Simulation summary

Task: estimate the HSE06 on r2SCAN geometries result for an O vacancy holding one H (charge 0; as H on metal; the missing O was bonded to 2 In and 2 Zn; nearest metals In at 1.8 Å, In at 2.2 Å, Zn at 2.3 Å, Zn at 2.5 Å and Ga at 4.0 Å) in InGaZnO₄ (amorphous, low density, 5.24 g/cm³) (remark: not checked against measurements; a learned potential made the glass; this form is never the stable one in HSE06).
Answer: rms EPR linewidth ΔB_rms (whole pattern, In, Ga and H hyperfine structure) 454.8 mT, square root of the second central moment of the full EPR spectrum due to In, Ga and H hyperfine interactions without the nucleus contributing most 101.3 mT and spin participation number divided by the number of atoms in the cell (N ≈ 170) 0.041